DFT results

Within LDA, the (100) surface of monoclinic InGaO3 [C2/m] (6.4 Å film) (remark: doubtful: it includes the strain energy of another functional's geometry) is found to have a surface formation energy of 0.70 J/m2.
the Si2CGe (100) surface [P-4m2] (12.2-Å-thick slab) was studied in optB88-vdW (remark: doubtful: it includes the strain energy of another functional's geometry), where its surface formation energy equals 0.76 J/m2.